Computed values

cubic PdAsSe (P213) was studied in MACE-MPA-0 (machine-learned potential), where its formation energy equals -0.37 eV atom⁻¹.